Simulation summary

formula	symmetry	theory	theoretical electronic band gap [eV]	experiment
wurtzite-stannite copper zinc silicon sulfide	-	HSE06	2.72	band gap 2.94 eV (orthorhombic, wurtzite-derived)
Ba$_2$MgF$_6$	P$\bar{3}$m1	DD-r²SCANH with spin-orbit coupling	12.48	-